formula & case & theory & ²⁷Al quadrupolar coupling constant [MHz] & local spin population from Voronoi analysis [electrons] \\
\hline
AlN & Cr$_\text{Al}$ defect, charge +1, spin 1, about C3v symmetry, nucleus: Al with 4 N at 1.88 to 1.92 Å, 4.95 Å from the atom with the most spin & r²SCAN on HSE06 geometries & 3.51 & 0.000 \\